DFT results

When tetragonal Nb4O5 [#137] (biaxial ε_∥ = -1.2%, (100) plane) is calculated with PBEsol, the R at 589 nm is 44.10 %, the index of refraction n for 589 nm light is 4.266, the k (589 nm) is 1.672, the index of refraction n for 193 nm light is 1.915 and the k (193 nm) is 1.310.
When a two-dimensional crystal of GaInSSe (+0.75% equibiaxial in-plane strain) is calculated with PBEsol, the m_h* (harmonic average over directions) is 0.658 m_e, the strain energy is 0.495 meV per atom and the mean in-plane stress (σ_xx + σ_yy)/2 (negative in compression) is 0.312 N/m.
We ran LDA on trigonal AuPtSb2 [#164] and found that its elastic tensor component C13 is 88.02 GPa, its elastic tensor component C33 is 197.0 GPa, its elastic tensor component C44 is 20.54 GPa, its Poisson's ratio (Voigt–Reuss–Hill average) is 0.409, its longitudinal wave velocity of the polycrystalline aggregate is 3.498 km/s and its aggregate shear-wave velocity V_S is 1.373 km/s.
We ran HSE06 on tetragonal Ni2PdCu3Fe6 [#123] (biaxial ε_∥ = -2.25%, (001) plane) and found that its theoretical band gap E_g is 0.00 eV.
We ran HSE06 on monoclinic SiAsS3 [#12] and found that its theoretical band gap E_g is 2.40 eV.
We ran r2SCAN on monoclinic Cu2Ni4Co [#12] and found that its compression modulus is 200 GPa.
We ran HSE06+D3 on triclinic H2AlCl5 [#1] and found that its average electron effective mass is 0.50 m_e.
When orthorhombic InBiSb2Te6 [#44] is calculated with PBEsol, the DOS within ~0.2 eV of E_F is 0.461 states/eV per atom.
When tetragonal NiFe7 [#139] is calculated with HSE06, the net spin moment is 2.55 μ_B/atom.
When monoclinic TiNaSe4 [#14] (biaxial ε_∥ = +1%, (010) plane) is calculated with r2SCAN+D3(BJ), the theoretical band gap E_g is 1.12 eV.
When trigonal Cd4Hg2S3Se3 [#156] (external pressure of 3 GPa) is calculated with HSE06, the mean atomic volume is 26.1 Å³ per atom.
When KRbCd2Ir2Cl12 [C2] (-1% uniaxial strain along [100]) is calculated with r2SCAN, the average electron effective mass is 3.94 m_e.